According to DD-RSH-CAM, an arsenic vacancy defect in MgAs₄ [P4₁2₁2] (site 8b at 0.02 0.9 0.13) (remark: further charges may be stable) has an E(1-/1+) - E_VBM of 0.96 eV and an E_CBM - E(1-/1+) of 0.51 eV.